First-principles data

Compound & Symmetry & Case & Method & Remark & Result \\
\hline
La15AgCu16O48 & Cm & - & r2SCAN+U & - & E_f -2.1 eV per atom \\
Ba2Ag2Te3 & R-3m & - & r2SCAN & - & density 5.93 g cm⁻³; ΔE vs. competing phases 23 meV per atom; cohesive energy of the solid 3.62 eV per atom \\
NaSb3O8 & P21/c & - & r2SCAN & - & E_f -1.6 eV per atom \\
Pd5Pb & P6/mmm & - & r2SCAN & - & density 11.47 g cm⁻³; ΔE vs. competing phases 208 meV per atom; cohesive energy of the solid 3.89 eV per atom; DOS at EF 0.86 per eV per atom \\
RbThS2 & R-3m & - & r2SCAN & - & cell volume per atom 29 A^3/atom \\
Mg4Be7SiTe12 & P1 & - & HSEsol & - & calculated VBM–CBM gap 1.4 eV \\
LiZr3Rh2N & Fd-3m & - & r2SCAN & - & bulk modulus B0 167 GPa \\
WO3(11-20) surface & P63 & - & r2SCAN & - & specific surface energy 0.6 J m⁻² \\
Li2Al2GeTe6 & C2 & - & r2SCAN+rVV10 & - & bulk modulus B0 27 GPa \\
W3Cu2SiC & Fd-3m & - & r2SCAN & - & magnetization M 0.0 μB/atom \\
AgPd3S4 & Cmmm & - & r2SCAN & - & magnetization M 0.0 μB/atom \\
ordered ZnPdW1.5Mo0.5S8 & Cmm2 & neutral Mo vacancy, at the Mo-rich extreme & r2SCAN+rVV10 & - & energy of formation 3.2 eV \\
Mg3Cd2Sc10Zr2Te21Se3 & P3m1 & spin-restricted & r2SCAN+rVV10 & - & calculated smallest direct gap 0.25 eV \\
ordered Ga0.5Al0.5AsO4(01-1) surface & P-1 & - & HSE06, as a correction to r2SCAN+rVV10 & - & ionization potential from the HSE06 hybrid functional 9.07 eV \\
Th3N4 & I-43d & ion: Cu, by: interstitial, directions: 1 & HSE06 (on a learned potential's structures, which DFT didn't relax again where its forces were small, with any size correction from that potential's own relaxations, and in HSE06's lattice) & here with no correction for the supercell's size & HSE06-calculated migration energy Em of Cu_i along the easiest route 0.91 eV \\
AlOI(010) surface & Pca21 & - & r2SCAN+rVV10 & - & specific surface energy 0.1 J m⁻² \\